Calculated properties

GaAl4N5 (I-4); PBEsol; minimum optical phonon frequency ω_min at the Γ point (imaginary modes negative) 246.1 cm⁻¹; average ε_∞ 4.840; directionally averaged long-wavelength refractive index 2.200; birefringence Δn (n_e − n_o) -0.001
Mn2NiSi (I4/mmm); LDA; N(E) within ~0.2 eV of E_F 0.794 states/eV per atom; spin polarization around the Fermi energy 22.78 %; Hill-averaged shear modulus G_H 99.88 GPa; E_VRH 264.7 GPa; single-crystal elastic constant C11 438.1 GPa; single-crystal elastic constant C12 118.0 GPa
C30H18 (C2/c), at 4 GPa; r²SCAN+D3(BJ); effective mass of electrons 0.83 m₀
AuAgO2 (R-3m); mBEEF; cell volume per atom 15.3 Å3/atom
Pd8In (I4/mmm); PET-OMat-S (machine-learned potential); cell volume per atom 15.8 Å3/atom
AuAgGe4P4 (P2/c); HSE06; theoretical band gap 0.00 eV
Zr2Ti2CrN5 (Cm), spins up-up-down; WC; largest local spin magnetic moment μ_spin 2.030 μB
Zr2VN3 (Immm), +1% uniaxial strain along [100]; PBEsol; N(E) within ~0.2 eV of E_F 0.515 states/eV per atom; spin polarization around the Fermi energy 26.63 %; largest local spin magnetic moment μ_spin 1.134 μB; strain energy per atom 1.200 meV per atom; uniaxial stress σ (positive in tension) 3.395 GPa